According to DFT-r2SCAN, O1 Sc2 (space group Fd-3m) has a mass that the first step takes up as Al of 14.6 %.
According to DFT-r2SCAN, Sc4Cu2In5 (space group P2/m) has a mass that the first step takes up as Al of 3.1 %.